First-principles data

- ordered CaRuSn0.5Si0.5 (P4mm, No. 99): r2SCAN Si-site V_zz 3.21 ×10²¹ V/m², EFG asymmetry (Si) 0.00
- KPuO2(CO3) (P6_3/mmc, No. 194): r²SCAN+U Bader volume averaged over K sites 18.9 Å³, Bader volume averaged over Pu sites 15.4 Å³, Bader volume averaged over C sites 3.0 Å³, Bader volume averaged over O sites 14.9 Å³
- C12H13ClO4 (P-1): r²SCAN+rVV10 energy above the hull (EAH) 295 meV atom⁻¹, cohesive energy of the solid 4.75 eV atom⁻¹, mass per unit volume 1.51 g/cm^3
- SrCaPdAu (Amm2, No. 38): r2SCAN hyperbolic spectral bandwidth Δ(ħω) 0.00 eV, avg. Im ε_inter for λ from 800 to 2500 nm 18